Computed values

## tungsten (space group Im-3m), Pt randomly substituted for W, 12.0 defects per 100 lattice sites
DFT (PBEsol) results
minimum interatomic distance r_min for Pt-Pt pairs: 2.68 Å
minimum interatomic distance r_min for Pt-W pairs: 2.56 Å
minimum interatomic distance r_min for W-W pairs: 2.58 Å